| Compound | Symmetry | Case | Method | Remark | Electron effective mass m* [m_0] |
|---|---|---|---|---|---|
| SnSiO4 | P21 | +1.5% uniaxial strain along [001], other dimensions held | PBEsol | - | 0.60 |
| Na1 Rb5 Se3 | P-62m, no. 189 | - | revPBE+D3(BJ) | - | 0.29 |
| Al1 B1 Ga1 N3 | P3m1, no. 156 | external pressure of 6 GPa | LAK | - | 0.42 |
| C1 O8 Si3 | C2/m, no. 12 | - | PBEsol | doubtful: two programs disagree under PBEsol | 0.78 |